[optB88-vdW] WTaGe(10-10) surface (P-62m), film thickness 6.1 Å: calculated electronic band gap = 0.00 eV
[PBEsol] ZnSnSbBi, (11-20) slab, ≈9-Å-thick layer with the outermost Bi substituted by P, indices in the ordered crystal's lattice basis: ionization potential = 4.70 eV
[r2SCAN] SnBaF6(001) surface (Fm-3m), film thickness 9.1 Å: calculated minimum direct band gap = 6.365 eV
[PBEsol] cubic MgO2(110) surface, film thickness 3.4 Å: electron affinity = 2.87 eV
[HSE06] SrCaTi2N4 (P4mm), P substituting for N (site 3 of 3), 1 in 16: calculated widest gap in the density of states around E_F = 1.846 eV, calculated energy gap between occupied and unoccupied states = 1.846 eV
[PBEsol] hexagonal GaInO3: calculated electronic band gap = 1.51 eV [measured: GaInO3 (β-Ga2O3 type, C2/m): band gap 3.3 eV (approximate)]
[r2SCAN+D4] Na2RbCsS2 (P4mm), neutral point defect V_Na, supercell size: 48 atoms (remark: doubtful: the moment doesn't fit the electron count, so bands are partly filled on this k-mesh): calculated widest gap in the density of states around E_F = 3.022 eV, calculated energy gap between occupied and unoccupied states = 0.000 eV
[r2SCAN] Zn3Cd2O5 (R-3m), point defect Mg_Zn (site 1 of 2), 1/12 substitution: a = 3.126 Å, c = 38.87 Å, average distance from the impurity site to the 6 nearest atoms = 2.144 Å, per-atom volume change ΔV/V_0 = -0.126 %
[PBEsol] PuCs2O2Br4 (C2/m): volume = 31.9 Å³/atom
[r2SCAN] Ba2SiSe2S3 (Cm): formation enthalpy = -1.53 eV atom⁻¹
[LDA] VSnS2Se2 (P-3m1), Cr substituting for V, 1 in 4: D(E) averaged from about 0.4 eV below to about 0.4 eV above E_F = 0.413 states/eV per atom, spin polarization near E_F = 36.57 %, total magnetic moment per cell = 4.439 Bohr magnetons, maximum atom-resolved spin moment = 2.368 Bohr magnetons
[r2SCAN+rVV10] NiAgO2(100) surface (C2/m), film thickness 15.6 Å (remark: doubtful: it includes the strain energy of another functional's geometry): surface formation energy = 0.14 J/m²
[HSE06] RhMnSrGe2(100) surface (I-4m2), film thickness 4.1 Å (remark: doubtful: it includes the strain energy of another functional's geometry): surface formation energy = 1.01 J/m²
[r2SCAN] L21 AlNi2V(110) surface, film thickness 8.1 Å: vacuum work function = 4.61 eV
[HSE06] Au4LaBa(100) surface (I-4m2), film thickness 4.2 Å (remark: doubtful: it includes the strain energy of another functional's geometry): surface formation energy = 0.70 J/m²
[PBEsol] HgCsFCl2 (P2_1/m), point defect S_F, 1/6 substitution: total magnetic moment per cell = 1 Bohr magnetons, maximum atom-resolved spin moment = 0.476 Bohr magnetons